[GGA-PBEsol] trigonal ZrRh3Au2 (space group P-3m1), compare: mixture: V_PBEsol = 15.61 Å3/atom, E_f (PBEsol) = -0.437 eV atom⁻¹
[r²SCAN] orthorhombic CoB (cobalt monoboride) (space group Cmcm), (1 1 1) facet, slab: large: ΔE_ads(H2O) at the r²SCAN level = -0.58 eV, r2SCAN adsorption energy difference (H2O minus NH3) = 0.49 eV
[r2SCAN+rVV10] orthorhombic HgBeTe2 (space group Pmc2_1): E_f = -0.28 eV atom⁻¹
[r²SCAN] monoclinic CdNiGe2O6 (space group C2/c), (1 1 -1) facet: surface energy σ = 1.01 J/m2
[r2SCAN+rVV10] orthorhombic Ba11Ga9C60 (space group Amm2): E_f = -0.14 eV atom⁻¹
[r2SCAN+rVV10] monoclinic K2ZnZrSe4 (space group Cm): magnetization M = 0.00 μB per atom
[r²SCAN] Heusler Co2TiAl (space group Fm-3m), (110) surface, slab: large: E_ads(H) from r2SCAN = -1.01 eV, E_ads(N) from r2SCAN = -1.88 eV, E_ads(H) − E_ads(N) (r2SCAN) = 0.87 eV
[HSE06+D3] orthorhombic CuI (copper iodide) (space group Pnma): calculated band-gap energy = 2.71 eV [experiment: CuI (sphalerite, F-43m): band gap 3.06 eV (298 K)]
[r²SCAN] orthorhombic LiBiO3 (lithium bismuthate) (space group Pnna): elastic shear modulus = 46 GPa, Young's modulus E = 117 GPa
[r2SCAN+rVV10] trigonal LiSc2PSe2 (space group P-3m1): incompressibility = 65 GPa
[r2SCAN+rVV10] rhombohedral Sc2CCl2 (space group R-3m): magnetization M = 0.00 μB per atom
[r2SCAN+rVV10] trigonal BiAs3O6 (space group P-3): magnetization M = 0.00 μB per atom